Simulation summary

BN (F-43m), Fe on B's site, charge -1, spin 2, about D2d symmetry
functional: DD-PBE0 on HSE06 geometries
total spin population on the B atoms: 0.17 electrons
total spin population on the Fe atoms: 3.32 electrons
total spin population on the N atoms: 0.51 electrons